First-principles data

monoclinic ZrIrNi₂Si₄ [Pm, monoclinic] by DFT (PBEsol) -> mean distance from Ir to its 9 nearest neighbours 2.589 Å